First-principles data

At the r2SCAN+rVV10 level, the reaction Ge-Se + HCl → Ge-Cl + H-Se of one molecule with one Ge-Se bond in amorphous GeSe (at one 2.41 Å bond picked for a low transition state, with the attacked Ge bonded to 1 Se and 3 Ge, and the leaving Se to 2 Ge at an angle of 113° to the bond, in the product) (remark: a learned potential made the glass; the attacked bond doesn't fully break) shows a q_Bader(attacked Ge) of 0.64 e, a leaving Se Bader charge of -0.24 e, a Bader charge of the molecule-derived Cl of -0.60 e and a Bader charge of the transferred hydrogen of 0.01 e. According to r2SCAN+rVV10, the reaction Ge-O + CH3OH → Ge-OCH3 + H-O of one molecule with one Ge-O bond in a-GeO₂ (activated complex for one scissile bond (1.77 Å, chosen for a low TS), attacked Ge center bound to 4 O, leaving-group O to 2 Ge at 124° to the scissile bond) (remark: a learned potential made the glass) has a q_Bader(attacked Ge) of 2.49 e, a leaving O Bader charge of -1.29 e, a Bader charge of the molecule-derived O of -1.17 e and a Bader charge of the transferred hydrogen of 0.64 e.